crystal & symmetry & case & method & result & experiment \\
\hline
D03-ordered Fe$_{3}$Al & - & - & PET-OMat-S (machine-learned potential) & volume 11.7 Å³ per atom & - \\
Mg$_{4}$Rh$_{3}$Ni & R-3m, no. 166 & - & PET-OMat-S (machine-learned potential) & shear modulus (Hill average) 54.48 GPa; Young's modulus (Hill average) 139.8 GPa; elastic constant C11 192.2 GPa; elastic constant C12 71.39 GPa; elastic constant C13 58.57 GPa; elastic constant C33 207.5 GPa & - \\
ScNi4Zn & F-43m & - & SCAN & energy of formation -0.40 eV per atom & - \\
Zr$_{2}$Ti$_{2}$CoIrSi$_{4}$ & C222, no. 21 & - & PBEsol & lowest optical phonon at the zone centre (negative if imaginary) 77.90 cm⁻¹ & - \\
CrB4 & Immm & -0.8% biaxial strain in the (001) plane & PBEsol & lowest optical phonon at the zone centre (negative if imaginary) 420.7 cm⁻¹ & - \\
Sr2GeO4 & I4/mmm & +2% biaxial strain in the (001) plane & PET-MAD-S 1.6 (machine-learned potential) & volume 13.3 Å³ per atom & - \\
W$_{5}$Ru$_{3}$ & P-4m2, no. 115 & - & HISS & volume 14.9 Å³ per atom & - \\
HgSe & P3221 & - & MGGAC & calculated smallest direct gap 1.993 eV & HgSe (F-43m): band gap = 0.0 eV (zero-gap material) \\
InGaAlAs$_{3}$ & P3m1, no. 156 & - & mBJ & mean electron mass 0.10 electron masses & - \\
YHBr$_{2}$ & P6$_{3}$/mmc, no. 194 & - & HSE06+D3 & calculated smallest direct gap 4.782 eV & - \\
Rb$_{2}$AgAlBr$_{6}$ & Fm-3m, no. 225 & - & r2SCAN & lowest optical phonon at the zone centre (negative if imaginary) -25.06 cm⁻¹; mean electronic relative permittivity 3.549; long-wavelength refractive index (mean over directions) 1.884; birefringence (extraordinary less ordinary index) 0.000 & - \\
Zr$_{5}$Zn & P-62m, no. 189 & - & r2SCAN & density of states within about 0.2 eV of the Fermi level 0.848 states/eV per atom & - \\
NiZrO$_{3}$ & R-3, no. 148 & +0.5% (10-10) biaxial strain & LDA & net moment 0.40 μB per atom & - \\
MgO & P4$_{2}$/mnm, no. 136 & - & PBEsol0 & calculated band gap 5.74 eV & MgO (Fm-3m): band gap = 7.83 eV \\
AgSnSb & F-43m, no. 216 & - & HSE06 & volume 26.4 Å³ per atom & - \\
Sc4PSe3 & Pm-3m & +1% biaxial strain in the (111) plane & PET-OMAD-S (machine-learned potential) & lowest optical phonon at the zone centre (negative if imaginary) 74.89 cm⁻¹ & - \\